Relaxed structures from a DFT study of Mo on Si's site near the interface of amorphous SiO2 on monolayer MoS2

They can include metastable forms and reference structures, such as a clean host or a free molecule. Learned potentials proposed many of the starting structures, and made any amorphous part.

A periodic cell (H8Mo17O86S32Si40, charge +1, net moment 1 μB), relaxed in HSE06+D3(BJ):
183
Lattice="12.6898 0 0 0 10.9897 0 0 0 22.2049" pbc="T T T"
S 0.75 0.091 1.543
S 3.921 0.093 1.536
S 7.096 0.092 1.536
S 10.272 0.085 1.538
S 2.338 2.843 1.538
S 5.515 2.837 1.537
S 8.689 2.833 1.538
S 11.859 2.838 1.536
S 0.756 5.589 1.542
S 3.923 5.579 1.539
S 7.099 5.574 1.545
S 10.28 5.582 1.546
S 5.514 8.331 1.537
S 8.692 8.339 1.54
S 2.343 8.334 1.567
S 11.849 8.329 1.55
Mo 0.756 1.923 3.075
Mo 3.927 1.925 3.07
Mo 7.101 1.921 3.075
Mo 10.273 1.919 3.075
Mo 2.341 4.67 3.081
Mo 5.51 4.665 3.076
Mo 8.692 4.662 3.076
Mo 11.861 4.672 3.074
Mo 0.748 7.414 3.085
Mo 3.931 7.406 3.075
Mo 7.109 7.414 3.067
Mo 10.268 7.414 3.081
Mo 2.34 10.175 3.082
Mo 5.509 10.169 3.072
Mo 8.68 10.161 3.073
Mo 11.856 10.163 3.081
S 0.751 0.096 4.62
S 3.925 0.104 4.609
S 7.095 0.091 4.612
S 10.259 0.082 4.601
S 2.342 2.835 4.614
S 5.512 2.835 4.614
S 8.689 2.832 4.616
S 11.862 2.846 4.594
S 0.75 5.583 4.621
S 3.929 5.58 4.617
S 7.103 5.582 4.608
S 10.27 5.579 4.613
S 2.343 8.334 4.614
S 5.524 8.323 4.589
S 8.679 8.33 4.613
S 11.852 8.331 4.621
H 4.843 8.822 6.723
O 11.166 1.407 7.102
H 11.816 6.692 7.236
O 4.587 9.549 7.298
H 10.798 0.597 7.457
O 10.995 3.993 7.705
O 11.068 6.658 7.837
H 10.232 8.287 7.773
O 9.701 9.099 7.8
O 0.659 2.751 7.919
O 7.183 9.778 7.947
Si 11.718 2.589 8.039
Si 5.65 10.066 8.385
O 5.323 0.639 8.637
Si 10.854 5.279 8.682
Si 8.408 9.091 8.759
O 3.125 2.121 8.879
Si 1.569 2.323 9.2
O 9.369 5.342 9.304
O 8.05 7.603 9.287
O 5.541 3.125 9.395
Si 4.612 1.814 9.461
O 6.668 5.408 9.538
O 11.412 2.243 9.614
O 0.93 0.903 9.735
O 12.004 5.133 9.807
O 5.514 9.265 9.78
Si 8.072 6.122 9.886
O 8.673 9.992 10.077
O 4.086 5.1 10.245
Si 5.568 4.48 10.263
Si 12.152 1.058 10.428
O 1.324 3.441 10.37
O 11.183 10.756 10.402
O 1.674 6.028 10.454
Si 0.603 4.847 10.719
O 3.724 7.602 10.721
O 4.524 1.492 11.049
Si 3.167 6.148 11.037
Si 4.568 8.911 11.009
Si 9.687 10.754 11.033
O 9.193 1.308 11.224
O 3.505 10.1 11.257
O 8.127 6.03 11.51
O 5.872 4.293 11.852
O 12.47 1.421 11.981
Si 3.815 0.472 12.064
O 10.576 5.95 12.092
O 0.215 4.956 12.31
O 5.521 8.742 12.318
O 9.175 3.683 12.443
O 2.426 1.131 12.539
O 7.041 2.12 12.511
Si 8.661 2.15 12.497
Si 9.155 5.314 12.509
O 0.8 10.028 12.483
O 9.707 10.069 12.513
O 3.144 5.896 12.651
Si 0.923 0.632 12.795
O 12.534 7.564 12.805
Si 11.923 6.074 12.956
Si 6.07 3.276 13.07
O 4.791 0.056 13.294
Si 0.742 8.729 13.432
Si 5.798 9.795 13.513
O 7.317 10.305 13.562
O 4.678 2.737 13.711
O 2.244 8.168 13.678
O 9.111 1.271 13.809
Si 8.871 10.645 13.778
O 8.904 5.766 14.046
Si 2.8 6.681 14.014
O 6.842 3.952 14.346
O 0.638 0.86 14.366
O 11.485 5.894 14.518
O 1.63 5.977 14.917
O 4.157 6.781 14.9
O 5.523 9.065 14.917
O 0.129 9.271 14.86
O 9.4 9.961 15.135
Si 4.045 2.805 15.198
O 2.781 3.771 15.188
Si 10.015 6 15.192
Si 0.382 10.732 15.477
O 3.563 1.359 15.736
Si 4.827 7.926 15.807
Si 6.709 3.645 15.923
O 9.669 7.426 15.887
Si 1.827 4.78 15.987
O 5.14 3.421 16.232
O 11.763 0.348 16.258
O 7.473 2.256 16.347
O 9.939 4.869 16.348
Si 9.308 8.918 16.341
O 0.532 3.912 16.496
O 1.59 10.715 16.531
O 3.687 8.649 16.704
O 7.373 4.799 16.848
O 5.948 7.346 16.842
Si 2.705 0.814 16.983
O 7.888 9.065 17.103
O 2.491 5.363 17.351
O 10.514 9.345 17.395
Si 8.854 4.722 17.535
O 9.272 0.795 17.632
O 1.924 2.015 17.725
Si 8.125 1.965 17.798
Mo 11.069 0.623 17.892
Si 0.677 3.043 17.87
Si 6.684 8.317 17.922
O 3.687 0.033 17.991
Si 3.886 9.416 18.114
O 12.005 2.187 18.203
O 8.944 3.279 18.27
O 5.473 9.249 18.519
O 9.153 5.858 18.608
O 12.679 8.442 18.69
H 6.43 0.833 18.777
O 7.067 1.534 18.923
Si 2.173 5.213 18.949
Si 11.167 8.949 18.858
O 1.03 4.045 19.077
O 2.73 8.859 19.091
O 7.416 7.655 19.195
O 11.251 10.544 19.378
O 1.577 6.568 19.549
H 3.99 4.072 19.615
O 10.105 8.05 19.632
Si 1.351 8.154 19.587
Si 8.83 7.017 19.675
O 3.509 4.882 19.782
O 0.925 8.727 21.018
O 8.755 6.495 21.175
H 7.954 6.139 21.569
H 1.52 8.646 21.775

A periodic cell (H8Mo17O86S32Si40, net moment 2 μB), relaxed in HSE06+D3(BJ):
183
Lattice="12.6898 0 0 0 10.9897 0 0 0 22.2049" pbc="T T T"
S 10.289 0.03 1.548
S 8.704 2.778 1.55
S 11.876 2.784 1.545
S 0.769 0.035 1.554
S 3.939 0.039 1.552
S 7.112 0.037 1.551
S 2.356 2.789 1.551
S 5.532 2.784 1.554
S 0.775 5.536 1.553
S 3.942 5.526 1.558
S 7.11 5.519 1.562
S 10.293 5.529 1.552
S 2.366 8.278 1.585
S 5.53 8.276 1.554
S 8.707 8.283 1.551
S 11.868 8.274 1.56
Mo 0.773 1.869 3.086
Mo 3.943 1.871 3.086
Mo 7.118 1.867 3.09
Mo 10.29 1.864 3.085
Mo 2.357 4.615 3.096
Mo 5.526 4.61 3.096
Mo 8.708 4.608 3.087
Mo 11.877 4.619 3.082
Mo 0.766 7.361 3.097
Mo 3.949 7.353 3.096
Mo 7.126 7.359 3.083
Mo 10.285 7.36 3.091
Mo 2.357 10.12 3.098
Mo 5.527 10.115 3.089
Mo 8.698 10.106 3.086
Mo 11.873 10.108 3.091
S 0.766 0.043 4.632
S 7.114 0.036 4.626
S 10.278 0.028 4.612
S 3.942 0.051 4.624
S 2.357 2.78 4.628
S 5.53 2.778 4.63
S 8.708 2.778 4.627
S 11.879 2.794 4.603
S 0.764 5.529 4.632
S 3.943 5.525 4.636
S 7.123 5.527 4.625
S 10.288 5.526 4.621
S 2.358 8.28 4.631
S 5.543 8.27 4.608
S 8.7 8.276 4.626
S 11.869 8.277 4.631
H 4.879 8.806 6.764
O 11.125 1.413 7.114
H 11.817 6.712 7.232
O 4.613 9.547 7.313
H 10.811 0.587 7.486
O 10.986 3.999 7.696
O 11.055 6.667 7.813
H 10.232 8.31 7.792
O 9.71 9.127 7.832
O 0.642 2.75 7.908
Si 11.701 2.593 8.043
O 7.196 9.808 7.978
Si 5.659 10.082 8.413
O 5.309 0.652 8.647
Si 10.853 5.29 8.669
Si 8.416 9.113 8.794
O 3.108 2.124 8.865
Si 1.554 2.332 9.194
O 9.368 5.354 9.288
O 8.056 7.617 9.293
O 5.513 3.148 9.364
Si 4.594 1.833 9.464
O 6.675 5.418 9.508
O 11.403 2.255 9.617
O 0.912 0.914 9.726
O 12.012 5.153 9.78
O 5.525 9.283 9.806
Si 8.074 6.129 9.884
O 8.675 10 10.119
Si 5.557 4.506 10.231
O 4.087 5.154 10.198
Si 12.145 1.073 10.443
O 1.319 3.463 10.35
O 1.677 6.05 10.431
O 11.173 10.773 10.426
Si 0.605 4.873 10.708
O 3.716 7.643 10.722
Si 3.168 6.18 11.023
Si 4.566 8.943 11.035
O 4.505 1.533 11.052
Si 9.683 10.773 11.079
O 9.193 1.33 11.247
O 3.512 10.142 11.258
O 8.125 6.026 11.502
O 5.851 4.317 11.814
O 12.475 1.455 11.979
Si 3.807 0.511 12.082
O 10.577 5.973 12.07
O 0.211 4.987 12.291
O 5.513 8.771 12.343
O 7.042 2.168 12.506
Si 8.661 2.178 12.521
O 9.192 3.706 12.456
Si 9.164 5.337 12.515
O 0.808 10.055 12.463
O 2.415 1.159 12.556
O 3.154 5.907 12.628
O 9.697 10.097 12.557
Si 0.909 0.653 12.82
O 12.537 7.599 12.763
Si 11.925 6.116 12.941
Si 6.066 3.328 13.055
O 4.793 0.09 13.298
Si 0.74 8.759 13.424
Si 5.787 9.823 13.548
O 2.242 8.175 13.64
O 7.308 10.323 13.601
O 4.687 2.776 13.701
O 9.094 1.301 13.832
Si 8.863 10.673 13.833
O 8.917 5.817 14.038
Si 2.791 6.691 13.996
O 6.833 4.057 14.294
O 0.583 0.873 14.367
O 11.487 5.947 14.499
O 0.131 9.284 14.839
O 1.617 5.973 14.871
O 4.147 6.797 14.88
O 5.481 9.091 14.94
O 2.733 3.748 15.13
Si 4.056 2.868 15.195
Si 10.024 6.055 15.194
O 9.393 10.002 15.187
Si 0.392 10.741 15.511
O 3.687 1.418 15.785
Si 4.799 7.929 15.821
Si 6.701 3.768 15.883
Si 1.797 4.767 15.948
O 9.674 7.477 15.88
O 5.121 3.6 16.183
O 7.436 2.369 16.286
O 9.953 4.912 16.332
O 11.9 0.297 16.405
Si 9.296 8.953 16.396
O 1.761 10.662 16.355
O 0.504 3.937 16.479
O 3.655 8.621 16.728
O 7.389 4.92 16.787
O 5.92 7.346 16.848
Si 2.732 0.817 16.941
O 7.838 9.062 17.094
O 2.52 5.368 17.273
Si 8.851 4.778 17.51
O 10.437 9.341 17.506
O 9.132 0.84 17.647
O 1.858 1.973 17.631
Si 8.058 2.028 17.756
Si 0.606 3.012 17.844
Si 6.654 8.318 17.934
O 3.686 0.039 17.994
Mo 10.973 0.609 17.995
Si 3.846 9.418 18.124
O 11.941 2.276 18.259
O 8.861 3.351 18.256
O 5.429 9.224 18.543
O 9.165 5.918 18.577
H 6.271 0.998 18.669
O 12.635 8.327 18.719
O 6.888 1.714 18.827
Si 2.233 5.177 18.871
Si 11.163 8.96 18.948
O 1.107 4.017 19.021
O 2.675 8.887 19.098
O 7.401 7.668 19.208
H 4.156 4.13 19.32
O 1.667 6.527 19.52
O 11.346 10.483 19.502
Si 1.331 8.093 19.573
O 3.609 4.842 19.651
Si 8.824 7.032 19.682
O 10.095 8.048 19.736
O 0.926 8.594 21.046
O 8.686 6.441 21.165
H 7.865 6.035 21.45
H 1.583 8.552 21.748

A periodic cell (H8Mo17O86S32Si40, charge +2), relaxed in HSE06+D3(BJ):
183
Lattice="12.6898 0 0 0 10.9897 0 0 0 22.2049" pbc="T T T"
S 0.774 0.101 1.578
S 3.943 0.104 1.574
S 7.113 0.102 1.572
S 10.293 0.095 1.569
S 5.534 2.848 1.575
S 8.707 2.843 1.572
S 11.881 2.849 1.569
S 2.361 2.854 1.574
S 0.779 5.6 1.576
S 3.946 5.591 1.576
S 7.117 5.583 1.578
S 10.298 5.592 1.577
S 2.365 8.346 1.601
S 5.533 8.343 1.57
S 8.711 8.347 1.572
S 11.871 8.338 1.583
Mo 0.777 1.934 3.107
Mo 3.947 1.936 3.106
Mo 7.121 1.932 3.109
Mo 10.293 1.928 3.104
Mo 2.362 4.681 3.113
Mo 5.53 4.675 3.11
Mo 8.712 4.672 3.107
Mo 11.88 4.683 3.103
Mo 0.769 7.425 3.116
Mo 3.954 7.42 3.109
Mo 7.127 7.425 3.096
Mo 10.287 7.423 3.11
Mo 2.361 10.185 3.117
Mo 5.529 10.177 3.108
Mo 8.7 10.17 3.102
Mo 11.877 10.173 3.111
S 0.771 0.107 4.649
S 3.948 0.114 4.642
S 7.117 0.1 4.641
S 10.279 0.091 4.625
S 2.362 2.847 4.645
S 5.534 2.846 4.646
S 8.712 2.842 4.644
S 11.882 2.857 4.619
S 0.771 5.593 4.649
S 3.95 5.592 4.649
S 7.124 5.594 4.637
S 10.291 5.59 4.64
S 2.364 8.344 4.644
S 5.548 8.334 4.624
S 8.699 8.339 4.638
S 11.872 8.341 4.648
H 4.623 8.63 7
O 11.155 1.423 7.09
O 4.531 9.529 7.318
H 10.759 0.634 7.464
H 11.953 6.809 7.471
O 10.992 4.012 7.695
H 10.206 8.279 7.763
O 9.661 9.082 7.76
O 0.65 2.758 7.905
O 11.088 6.683 7.865
O 7.147 9.755 7.92
Si 11.708 2.605 8.032
Si 5.624 10.053 8.384
O 5.303 0.632 8.594
Si 10.856 5.29 8.687
Si 8.381 9.085 8.737
O 3.113 2.113 8.85
Si 1.56 2.318 9.183
O 9.363 5.349 9.285
O 8.031 7.602 9.282
Si 4.6 1.804 9.433
O 5.534 3.111 9.367
O 6.666 5.396 9.516
O 11.4 2.249 9.601
O 0.912 0.898 9.711
O 12.009 5.125 9.804
O 5.514 9.267 9.788
Si 8.063 6.119 9.876
O 8.654 10.004 10.04
Si 5.565 4.465 10.236
O 4.082 5.086 10.216
Si 12.136 1.056 10.407
O 1.325 3.428 10.36
O 11.164 10.756 10.377
O 1.675 6.017 10.453
Si 0.606 4.833 10.717
O 3.732 7.586 10.704
O 4.512 1.474 11.018
Si 3.174 6.132 11.022
Si 4.563 8.9 11.012
Si 9.667 10.754 11.007
O 9.179 1.308 11.209
O 3.492 10.083 11.253
O 8.119 6.021 11.499
O 5.866 4.28 11.825
Si 3.806 0.464 12.045
O 12.458 1.412 11.962
O 10.571 5.933 12.08
O 0.214 4.937 12.307
O 5.509 8.733 12.324
O 9.165 3.678 12.443
O 2.416 1.123 12.523
O 7.034 2.113 12.512
Si 8.653 2.145 12.487
Si 9.147 5.308 12.501
O 0.793 10.018 12.456
O 9.681 10.06 12.485
O 3.164 5.877 12.637
Si 0.913 0.621 12.767
O 12.532 7.547 12.768
Si 11.92 6.06 12.94
Si 6.064 3.277 13.053
O 4.785 0.061 13.276
Si 0.746 8.707 13.388
Si 5.783 9.797 13.513
O 2.249 8.153 13.635
O 7.305 10.293 13.575
O 4.674 2.74 13.701
O 9.108 1.262 13.796
Si 8.861 10.638 13.758
O 8.904 5.771 14.039
Si 2.807 6.671 13.991
O 0.62 0.839 14.344
O 6.833 3.973 14.323
O 11.486 5.896 14.507
O 0.141 9.235 14.829
O 1.629 5.972 14.89
O 4.151 6.779 14.895
O 5.489 9.083 14.922
O 9.411 9.964 15.119
Si 4.044 2.814 15.186
O 2.756 3.746 15.17
Si 10.017 6.002 15.18
Si 0.427 10.687 15.436
O 3.593 1.367 15.75
Si 4.814 7.927 15.805
Si 6.695 3.683 15.9
O 9.676 7.427 15.887
Si 1.81 4.771 15.955
O 5.127 3.463 16.214
O 11.816 0.282 16.278
O 7.451 2.285 16.335
O 9.938 4.876 16.345
Si 9.3 8.919 16.32
O 0.507 3.904 16.464
O 1.639 10.675 16.475
O 3.674 8.627 16.72
O 7.369 4.83 16.828
O 5.949 7.355 16.832
Si 2.714 0.797 16.965
O 7.886 9.08 17.09
O 2.469 5.341 17.328
O 10.499 9.367 17.39
Si 8.843 4.75 17.525
O 9.316 0.872 17.587
O 1.868 1.97 17.692
Mo 11.071 0.617 17.849
Si 8.104 2.001 17.777
Si 0.664 3.038 17.83
Si 6.68 8.329 17.91
O 3.673 0.026 18.001
Si 3.879 9.407 18.121
O 11.966 2.172 18.165
O 8.909 3.308 18.274
O 5.47 9.256 18.515
O 9.153 5.879 18.603
H 6.432 0.807 18.727
O 12.678 8.448 18.683
Si 11.167 8.947 18.84
O 7.096 1.477 18.903
Si 2.152 5.197 18.924
O 1.006 4.024 19.049
O 2.728 8.849 19.108
O 7.416 7.674 19.186
O 11.281 10.566 19.33
H 4.003 4.09 19.546
O 1.552 6.551 19.525
Si 1.347 8.138 19.583
O 10.102 8.074 19.632
Si 8.826 7.037 19.669
O 3.482 4.862 19.764
O 0.911 8.69 21.023
O 8.753 6.524 21.176
H 7.954 6.143 21.549
H 1.521 8.634 21.768

A periodic cell (H8Mo17O86S32Si40, charge -1, net moment 1 μB), relaxed in HSE06+D3(BJ):
183
Lattice="12.6898 0 0 0 10.9897 0 0 0 22.2049" pbc="T T T"
S 0.802 0.1 1.535
S 3.97 0.102 1.532
S 7.145 0.102 1.53
S 10.321 0.095 1.529
S 5.564 2.845 1.538
S 8.738 2.844 1.538
S 11.91 2.846 1.534
S 2.388 2.85 1.535
S 0.807 5.594 1.538
S 3.975 5.584 1.539
S 5.565 8.336 1.538
S 8.74 8.342 1.533
S 11.898 8.336 1.543
S 7.147 5.578 1.553
S 10.331 5.588 1.55
S 2.394 8.34 1.565
Mo 0.805 1.929 3.067
Mo 3.974 1.932 3.065
Mo 7.149 1.929 3.07
Mo 10.322 1.926 3.068
Mo 2.389 4.676 3.074
Mo 5.556 4.669 3.076
Mo 8.741 4.667 3.078
Mo 11.917 4.676 3.071
Mo 0.794 7.42 3.076
Mo 3.977 7.41 3.071
Mo 7.161 7.42 3.065
Mo 10.318 7.427 3.072
Mo 2.387 10.183 3.073
Mo 5.558 10.181 3.062
Mo 8.727 10.168 3.061
Mo 11.905 10.171 3.066
S 0.799 0.102 4.605
S 3.974 0.11 4.596
S 7.146 0.097 4.598
S 10.31 0.085 4.581
S 2.39 2.842 4.603
S 5.561 2.838 4.606
S 8.74 2.834 4.607
S 11.913 2.848 4.588
S 0.806 5.591 4.611
S 3.975 5.586 4.61
S 7.152 5.589 4.603
S 10.332 5.594 4.6
S 2.389 8.342 4.601
S 5.571 8.335 4.576
S 8.732 8.342 4.601
S 11.903 8.345 4.607
H 4.98 8.924 6.604
H 10.967 6.406 6.764
O 11.004 1.397 7.151
O 4.652 9.457 7.339
H 10.929 0.477 7.408
O 10.935 3.948 7.717
O 10.967 6.588 7.714
H 10.264 8.286 7.815
O 0.602 2.684 7.896
O 9.761 9.112 7.903
Si 11.659 2.548 8.048
O 7.229 9.804 8.015
Si 5.677 10.055 8.411
O 5.3 0.626 8.64
Si 10.803 5.264 8.646
Si 8.44 9.088 8.821
O 3.092 2.114 8.868
Si 1.533 2.322 9.18
O 9.342 5.29 9.344
O 8.061 7.586 9.299
O 5.502 3.119 9.375
Si 4.579 1.802 9.452
O 6.642 5.406 9.524
O 11.404 2.245 9.644
O 11.987 5.218 9.746
O 0.918 0.909 9.763
O 5.535 9.294 9.83
Si 8.052 6.101 9.895
Si 5.534 4.477 10.237
O 4.054 5.104 10.219
O 8.688 9.95 10.171
O 1.287 3.487 10.303
O 1.666 6.068 10.436
Si 12.147 1.07 10.469
O 11.185 10.761 10.462
Si 0.576 4.897 10.665
O 3.755 7.602 10.73
O 4.489 1.49 11.042
Si 3.158 6.16 11.03
Si 4.58 8.918 11.044
Si 9.694 10.751 11.105
O 9.191 1.306 11.265
O 3.501 10.094 11.289
O 8.085 6.013 11.52
O 5.836 4.289 11.822
O 12.478 1.453 12.007
Si 3.803 0.477 12.085
O 10.544 5.976 12.069
O 0.18 4.987 12.254
O 5.524 8.747 12.357
O 7.034 2.143 12.508
Si 8.653 2.162 12.529
O 9.176 3.694 12.462
Si 9.138 5.326 12.518
O 0.797 10.043 12.479
O 2.419 1.132 12.572
O 3.133 5.893 12.639
O 9.717 10.092 12.594
Si 0.91 0.639 12.837
O 12.516 7.591 12.768
Si 11.901 6.106 12.924
Si 6.056 3.3 13.058
O 4.8 0.07 13.3
Si 0.723 8.745 13.435
Si 5.794 9.804 13.555
O 7.314 10.309 13.612
O 4.677 2.747 13.705
O 2.222 8.156 13.656
O 9.084 1.297 13.85
Si 8.866 10.667 13.855
O 8.899 5.804 14.044
Si 2.781 6.675 14.009
O 6.826 4.022 14.3
O 0.591 0.855 14.387
O 11.476 5.922 14.485
O 1.618 5.954 14.895
O 4.144 6.789 14.884
O 0.114 9.269 14.85
O 5.488 9.076 14.951
O 2.728 3.725 15.137
Si 4.046 2.838 15.198
Si 10.017 6.04 15.19
O 9.385 10 15.215
Si 0.381 10.723 15.528
O 3.668 1.388 15.782
Si 4.801 7.915 15.831
Si 6.695 3.736 15.889
O 9.681 7.468 15.87
Si 1.801 4.745 15.968
O 5.116 3.562 16.185
O 7.435 2.343 16.302
O 9.946 4.896 16.326
O 11.886 0.286 16.412
Si 9.298 8.935 16.411
O 1.745 10.635 16.379
O 0.504 3.92 16.494
O 3.657 8.61 16.733
O 7.381 4.897 16.782
O 5.918 7.328 16.859
Si 2.724 0.792 16.951
O 7.841 9.032 17.111
O 2.532 5.33 17.292
Si 8.844 4.768 17.507
O 10.442 9.321 17.517
O 1.854 1.952 17.639
O 9.128 0.823 17.673
Si 8.059 2.015 17.775
Si 0.604 2.991 17.859
O 3.685 0.022 18
Mo 10.972 0.586 18.015
Si 6.653 8.294 17.953
Si 3.846 9.402 18.135
O 11.938 2.257 18.267
O 8.863 3.344 18.256
O 9.157 5.925 18.55
O 5.43 9.21 18.549
H 6.318 0.952 18.744
O 12.637 8.307 18.722
O 6.889 1.714 18.848
Si 2.237 5.15 18.894
O 1.109 3.99 19.037
Si 11.164 8.932 18.963
O 2.674 8.87 19.101
O 7.392 7.649 19.232
H 4.045 3.988 19.549
O 1.671 6.512 19.508
O 11.349 10.459 19.512
Si 1.332 8.075 19.588
O 3.601 4.823 19.689
Si 8.817 7.003 19.697
O 10.088 8.023 19.736
O 0.918 8.577 21.048
O 8.712 6.36 21.147
H 7.894 6.095 21.577
H 1.54 8.525 21.786

A periodic cell (H8Mo17O86S32Si40, charge +3, net moment 1 μB), relaxed in HSE06+D3(BJ):
183
Lattice="12.6898 0 0 0 10.9897 0 0 0 22.2049" pbc="T T T"
S 0.871 0.083 1.686
S 4.031 0.089 1.692
S 7.195 0.085 1.683
S 10.381 0.074 1.666
S 2.454 2.838 1.686
S 5.618 2.832 1.692
S 8.79 2.824 1.677
S 11.973 2.829 1.668
S 0.874 5.584 1.679
S 4.037 5.58 1.694
S 7.198 5.564 1.688
S 10.378 5.574 1.67
S 2.461 8.331 1.71
S 5.615 8.329 1.681
S 8.792 8.324 1.667
S 11.968 8.321 1.68
Mo 0.864 1.918 3.209
Mo 4.033 1.921 3.22
Mo 7.208 1.915 3.215
Mo 10.382 1.908 3.197
Mo 2.449 4.665 3.22
Mo 5.617 4.658 3.224
Mo 8.796 4.654 3.206
Mo 11.966 4.668 3.195
Mo 0.858 7.409 3.214
Mo 4.043 7.409 3.225
Mo 7.21 7.408 3.197
Mo 10.374 7.405 3.198
Mo 2.45 10.168 3.229
Mo 5.615 10.159 3.22
Mo 8.787 10.15 3.197
Mo 11.966 10.155 3.204
S 0.854 0.092 4.746
S 4.037 0.095 4.75
S 7.213 0.081 4.738
S 10.371 0.072 4.707
S 2.446 2.833 4.749
S 8.806 2.824 4.737
S 11.966 2.841 4.703
S 0.855 5.577 4.742
S 7.216 5.578 4.737
S 10.38 5.575 4.725
S 2.448 8.327 4.748
S 5.64 8.321 4.734
S 8.789 8.319 4.719
S 11.958 8.323 4.734
S 5.625 2.828 4.753
S 4.036 5.576 4.757
O 11.085 1.478 7.097
O 4.459 9.414 7.346
H 10.694 0.719 7.536
H 4.229 8.501 7.524
O 9.556 9.008 7.647
O 10.967 4.071 7.664
H 10.137 8.233 7.728
O 7.078 9.739 7.85
O 0.613 2.795 7.864
O 11.14 6.74 7.893
Si 11.675 2.665 8.034
H 12.041 7.053 7.998
Si 5.568 10.047 8.36
O 5.242 0.637 8.451
Si 10.838 5.333 8.688
Si 8.312 9.069 8.68
O 3.072 2.124 8.774
Si 1.528 2.341 9.148
O 9.327 5.383 9.224
O 5.501 3.095 9.302
O 7.956 7.605 9.263
Si 4.561 1.792 9.353
O 6.638 5.375 9.477
O 11.373 2.303 9.592
O 0.865 0.924 9.651
O 11.993 5.147 9.788
O 5.504 9.334 9.794
Si 8.02 6.117 9.857
O 8.637 10.027 9.932
Si 5.533 4.44 10.196
O 4.049 5.061 10.161
O 1.304 3.449 10.322
O 11.124 10.79 10.3
Si 12.102 1.083 10.381
O 1.661 6.035 10.397
O 3.759 7.569 10.57
Si 0.597 4.856 10.704
O 4.482 1.41 10.918
Si 9.626 10.764 10.941
Si 3.167 6.139 10.962
Si 4.535 8.89 10.991
O 9.129 1.311 11.146
O 3.432 10.042 11.224
O 8.1 6.004 11.47
O 5.832 4.255 11.778
O 12.43 1.422 11.929
Si 3.766 0.44 11.983
O 10.552 5.912 12.056
O 0.21 4.965 12.284
O 5.458 8.7 12.307
O 2.385 1.127 12.434
Si 8.617 2.129 12.447
O 9.136 3.66 12.398
O 0.742 10.027 12.416
O 9.635 10.042 12.398
O 7 2.102 12.479
Si 9.127 5.288 12.48
O 3.16 5.923 12.573
Si 0.889 0.626 12.735
O 12.48 7.564 12.759
Si 11.892 6.068 12.932
Si 6.032 3.268 13.024
O 4.76 0.055 13.204
Si 0.7 8.73 13.372
Si 5.748 9.79 13.477
O 7.275 10.269 13.511
O 2.209 8.173 13.587
O 9.086 1.229 13.734
O 4.638 2.728 13.655
Si 8.834 10.606 13.697
Si 2.776 6.694 13.939
O 8.879 5.739 14.015
O 0.638 0.857 14.309
O 6.792 3.976 14.286
O 11.454 5.882 14.49
O 1.593 5.975 14.811
O 4.113 6.799 14.849
O 0.11 9.272 14.807
O 5.44 9.108 14.896
O 9.392 9.914 15.04
Si 4.006 2.807 15.143
O 2.74 3.767 15.116
Si 9.984 5.979 15.168
Si 0.365 10.733 15.421
O 3.535 1.36 15.689
Si 4.772 7.939 15.77
Si 6.665 3.666 15.865
Si 1.782 4.787 15.893
O 9.629 7.4 15.864
O 11.736 0.36 16.184
O 5.095 3.441 16.177
O 7.428 2.269 16.269
O 9.908 4.86 16.336
Si 9.287 8.907 16.276
O 0.491 3.922 16.416
O 1.557 10.719 16.491
O 3.631 8.63 16.693
O 7.334 4.806 16.807
O 5.914 7.364 16.786
Si 2.671 0.823 16.934
O 7.868 9.081 17.041
O 2.44 5.397 17.251
O 10.501 9.334 17.326
O 9.24 0.797 17.526
Si 8.807 4.708 17.508
Si 8.074 1.949 17.712
O 1.886 2.03 17.666
Mo 11.032 0.649 17.807
Si 0.641 3.061 17.792
Si 6.658 8.339 17.854
O 3.651 0.044 17.951
O 11.966 2.208 18.136
Si 3.856 9.429 18.079
O 8.876 3.257 18.233
O 5.449 9.268 18.468
H 6.346 0.817 18.616
O 9.101 5.815 18.624
O 12.651 8.472 18.727
O 7.02 1.468 18.825
Si 2.143 5.231 18.845
Si 11.13 8.978 18.802
O 0.992 4.074 18.996
O 7.39 7.669 19.129
O 2.717 8.888 19.098
H 4.114 4.269 19.219
O 11.194 10.573 19.31
O 1.561 6.572 19.501
O 3.501 4.87 19.643
Si 8.801 7.04 19.616
O 10.075 8.067 19.586
Si 1.343 8.158 19.565
O 0.987 8.666 21.061
O 8.693 6.586 21.162
H 7.934 6.05 21.396
H 1.727 8.751 21.665
